{"compound": "gaseous Ru(CO)(PH3)", "system": "name: carbonyl(phosphine)ruthenium", "method": "B2GP-PLYP-D3(BJ)//ωB97X-D3(BJ)", "remark": "not checked against measurements; a ground state's spin is unsure", "IE_v [eV]": 7.11, "AIE [eV]": 6.62, "electron affinity (adiabatic) [eV]": 1.29}
{"compound": "CO adsorbed on H-terminated Si(111), with one H on each top Si atom", "system": "adsorbed as the whole molecule, 0.87 per square nanometre", "method": "r²SCAN+rVV10", "net QTAIM charge of the adsorbate [e]": -0.01, "vacuum level shift ΔE_vac due to adsorption [eV]": 0.00}
{"compound": "w-CoO(0001) with a bridging OH density of 5.7 × 10¹⁴ cm⁻² (Co native oxide model)", "system": "reaction aniline → NHPh* + H* (by N-H scission), lateral cell area: 1.40 nm²", "method": "r²SCAN+rVV10", "H–O separation at the saddle point for the bond that forms [angstrom]": 1.00, "N–Co separation at the saddle point for the bond that forms [angstrom]": 1.98, "dTS(N–H) of the bond cleaved in the reaction [angstrom]": 2.00, "lower limit of the transition-state imaginary frequency [cm^-1]": 296}
{"compound": "InGaZnO4 in the amorphous state", "system": "O atom (bonded to 2 In and 1 Ga at 1.86 to 2.31 Å), melt-quench model no. 3, without defects", "method": "r²SCAN with semicore states", "remark": "such values missed their lab check; a learned potential made the glass", "oxygen-17 quadrupolar coupling C_Q [MHz]": 3.69}